Computed values

Crystal; Space group; Functional; Magnitude of the largest O magnetic moment within atomic spheres [μ_B]
Li4(O2)9; P21/c; HSE06; 0.57